formula, space group, system, theory, remark, result
gas-phase ligand exchange Si(CH3)3(N(CH3)2) + Si2H6 → SiH(CH3)3 + CH3N(CH3)SiH2SiH3, -, -, ωB97X-D3(BJ), -, ΔS_rxn at 298 K and 1 bar 14.1 J/(mol K); reaction zero-point energy change ΔE_ZPE 2.5 kJ/mol
the reaction MoOCl4* → MoOCl3* + Cl* on Mo(110) precovered with 10.7 O per nm², -, 1.12 nm² cell, optB88-vdW//rev-vdW-DF2, "the same calculation in rev-vdW-DF2 missed its lab check on clean surfaces' barriers; the layer rearranges into a higher form than its reference, and a lower one may exist; a pose with a barely broken bond is lower; an adsorbed state may be short-lived; it may split as it lands; the layer has a lower arrangement that the search missed; the barrier may be far too high, as the path may not begin at the reactant's lowest pose; a lower path, on which other bonds change too, may exist", "ETS − EIS, with the adsorbed reactant as initial state 0.51 eV"
gaseous AlCl(NH3), -, name: amminechloroaluminium, PBE0-D3(BJ)//ωB97X-D3(BJ), not checked against measurements, first vertical ionization energy 7.60 eV; adiabatic IP 7.13 eV
Ca-Hf co-doped wurtzite AlN with 16.7% Ca and 16.7% Hf on the cation sites, -, "(0001) film, εxx = εyy = -1%, single SQS cell (Al32Ca8Hf8N48)", r2SCAN+rVV10, -, "Al effective coordination number 3.9; d_mean(Al), bond length 1.904 Å; Ca effective coordination number 4.0; d_mean(Ca), bond length 2.269 Å; Hf effective coordination number 4.0; d_mean(Hf), bond length 2.040 Å"
cleavage of the SiHBr2–I bond in gas-phase SiHBr2I, -, -, ωB97M-V//ωB97X-D3(BJ), not checked against measurements, bond dissociation energy at 0 K 3.04 eV
Al(CH3)Cl2 adsorbate on Ni(111), -, -, detailed balance with unit sticking on RPBE//rev-vdW-DF2, "the same calculation in rev-vdW-DF2 missed its lab check on binding energies; a bond is so stretched that an adsorbate may be little more than its pieces; some starts fell apart, so it may be short-lived", log10 k_des(200 °C) in s⁻¹ 12.0; log10 k_des(300 °C) in s⁻¹ 12.8; log10 k_des(400 °C) in s⁻¹ 13.3
aqueous equilibrium [SbF3(OH)]⁻ + HF ⇌ [SbF4(H2O)]⁻, -, -, ωB97M-V/SMD//B3LYP-D4 with 12 explicit outer waters plus a DLPNO-CCSD(T) correction found without them, "not checked against measurements, and ωB97M-V/SMD's mean absolute error on binding constants is 1.8 log units", log K value for the reaction at 25 °C 5.2
gaseous MnBr(CO)4, -, name: bromotetracarbonylmanganese, r2SCAN-D4//ωB97X-D3(BJ), not checked against measurements, adiabatic IP 9.16 eV; vertical first electron affinity 2.26 eV; electron affinity (adiabatic) 2.67 eV; anion vertical detachment energy 2.82 eV
gaseous Ge(NMe2)3, -, name: tris(dimethylamido)germanium, binary-encounter-Bethe (BEB) theory on Hartree-Fock orbitals with an ωB97M-V threshold, not checked against measurements, total electron-impact ionization cross section Q_ion(50 eV) 24.9 Å²; total electron-impact ionization cross section Q_ion(70 eV) 26.5 Å²; total electron-impact ionization cross section Q_ion(100 eV) 25.8 Å²; total electron-impact ionization cross section Q_ion(200 eV) 20.4 Å²; total electron-impact ionization cross section Q_ion(500 eV) 12.0 Å²; total electron-impact ionization cross section Q_ion(1000 eV) 7.24 Å²
HfZrO4, Cmmm, "As on O's site, on the 4g site with 1 Hf + 2 Zr neighbours at a mean 2.10 Å", G0W0 from r2SCAN + r2SCAN relaxation energies, an unsure finite-size correction; the host's gap may be too narrow; not converged with the cell's size; not checked against measurements, transition level (+5/+3) above Ev 2.75 eV
polar orthorhombic Hf0.5Zr0.5O2 with Te substituting for 6.25% of the cations, -, "fully relaxed, single Hf15Zr15Te2O64 SQS", PBEsol, not checked against measurements, VRH bulk modulus 207 GPa; shear modulus G (VRH) 104 GPa
gas-phase reaction Co(hfac)2 + H2O → Co(OH)(hfac) + Hhfac, -, hfac: hexafluoroacetylacetonato, ωB97M(2)//PBE0-D3(BJ), not checked against measurements, "molar enthalpy of reaction, Δ_rH_m, at 298 K 139.4 kJ/mol"
"methylated amorphous SiO2 (a model of SiOCH), with 2.8 Si-CH3 and 1.4 OH per nm²", -, "(2,4-dimethylpentadienyl)(ethylcyclopentadienyl)ruthenium adsorbed on a full inhibitor layer of bis(dimethylamino)dimethylsilane (bound by SiMe2(NMe2)2 + H* → SiC4H12N* + C2H7N; 0.7 per nm²), 1.45 nm² cell, gas at 10 Pa", transition-state theory on r2SCAN+rVV10, not checked against measurements; one patch of a glass that a learned potential made; the slab may have a lower form; with estimated vibrations, "log10 of the equilibrium fractional coverage by the intact molecule at 250 °C, ignoring reactions -8.8"
rutile-based superlattice of TiO2 and SnO2 layered parallel to the (110) plane, -, "layers alternately 2 and 2 cation planes thick, stress-free, space group P-1, a ≤ b in the ideal rutile setting, mechanically clamped single-domain response at 0 K", LDA, the same calculation in r2SCAN+rVV10 missed its lab check; undoped rutile TiO2 comes out much too soft, Tr(ε_static)/3 52.2; total (electronic + ionic) out-of-plane dielectric constant 23.5; εs along a 25.4; static κ along the b axis 24.2; static permittivity parallel to the c axis 107
"an extra Cu atom in hydrogenated amorphous silicon, with 10% H", -, "charge 0, mean over cells", r2SCAN, a learned potential made the glass; charge or spin leaves the guest in some cells; a saddle is unconfirmed, M_tot at the migration TS 1 μB; shortest interatomic distance to Cu at the migration transition state 2.17 Å; strain energy of the amorphous host at the migration saddle point 0.17 eV
regular Si-Si bond with added H and OH near the interface of nitrided SiO2 on Si(001), -, 1.2 Å on the silicon side of interface no. 1, HSE06, one site in one model; this method missed its lab check, "29Si isotropic hyperfine interaction at the main spin-bearing atom, charge state +1 -0.8 MHz"
the aqueous equilibrium [Ti(OH)(H2O)5]²⁺ ⇌ [Ti(OH)2(H2O)4]⁺ + H⁺, -, -, PBE0-D3(BJ)/SMD//B3LYP-D4 with 12 explicit outer waters, the same calculation in ωB97M-V/SMD missed its lab check; the method's mean absolute error on like measurements is 2.2 log units, negative base-10 logarithm of the acid dissociation constant at 25 °C 3.0
isolated Al⁰–Sb⁰ atom pair, -, "for the lowest state found, signed by the polarity of the antimony end", scalar-relativistic r2SCAN, -, dipole moment function μ(R) at R = 2 Å -2.46 D; dipole moment function μ(R) at R = 2.2 Å -1.29 D; dipole moment function μ(R) at R = 2.4 Å -1.60 D
amorphous In-Ga-Zn-O (In:Ga:Zn = 3:1:2), -, "O atom (neighbours Zn at 1.93 Å (which has 3 O), In at 2.03 Å (5 O), In at 2.06 Å (5 O); 2.8 Å from the defect) at interstitial H (charge -1; as H on metal; nearest metals Zn at 1.6 Å, Zn at 1.7 Å, Ga at 3.1 Å, In at 3.3 Å and In at 3.3 Å)", r2SCAN, such values missed their lab check; a learned potential made the glass; usually not the lowest form at this charge, ¹⁷O C_Q 4.76 MHz; EFG tensor asymmetry 0.60
β-Si3N4(0001) with 6.0 F and 6.0 NH per nm², -, "etch step (*N)2(*NH)SiF + CHF3(g) → (*N)2SiF2···*NH(CHF2) (CHF3 adding across the Si-N back bond (to *NH)), 1.50 nm² cell", RPBE//r2SCAN+rVV10, r2SCAN+rVV10 missed its lab check on barriers, barrier height ΔE‡ above the adsorbed pre-reaction complex 4.22 eV; energy of the transition state with respect to the infinitely separated reactants 4.47 eV; reverse barrier 0.19 eV; overall activation energy (maximum energy increase from any state to any subsequent state) 4.47 eV
LaAl, Cmcm, "r2SCAN-relaxed structure, c < b < a", r2SCAN + SOC + Boltzmann transport with a constant mean free path, not checked against measurements, "orbital magnetoresistance with the field perpendicular to the current (three-axis average, field × mean free path = 100 T nm) 5.2 %; orbital magnetoresistance with the field perpendicular to the current (three-axis average, field × mean free path = 1000 T nm) 120 %; longitudinal orbital magnetoresistance Δρ/ρ at Bℓ = 100 T nm, averaged over three axes 1.6 %; longitudinal orbital magnetoresistance Δρ/ρ at Bℓ = 1000 T nm, averaged over three axes 22 %"
cluster of 6 Ti atoms on a single layer of 1T-HfS2, -, no reaction with the surface, PBEsol, the same calculation in r2SCAN+rVV10 missed its lab check; its magnetic state differs between methods, energy of the heaped or upright form less the flat-lying form 0.30 eV
bare Ru(0001), -, "reaction Hf(OiPr)4 → C12H27HfO4* + H* (by C-H scission; Hf(OiPr)4 = tetraisopropoxohafnium) at a full inhibitor layer of aniline (bound by aniline → C6H6N* + ½ H2; 1.9 per nm²), 1.57 nm² cell", r2SCAN+rVV10, an unconfirmed saddle, net Bader charge of the reacting Ru atom at the TS 0.04 e; net Bader charge of the reacting C atom at the TS 0.49 e; net Bader charge of the reacting H atom at the TS -0.11 e
H3O⁺-assisted cleavage of the Si–N bond of Si(NHSiH3)2(NH2)-NH2 (a Si3N4 model cluster) by HF in water, -, "explicit solvation by 3 extra waters, 1 molar etchant in preassociated form, associative channel", ωB97M-V/SMD//B3LYP-D4, "this method missed its lab check; the change with temperature is unreliable; rough, as its top isn't a saddle; ωB97M-V's Si-N barriers are far below those from measured etch rates", Gibbs free energy barrier at 80 °C (largest rise from the reactants or any preceding minimum) 35.8 kJ/mol; log10(k_Eyring/s⁻¹) per bond at 80 °C with 1 mol/L pre-associated etchant 7.6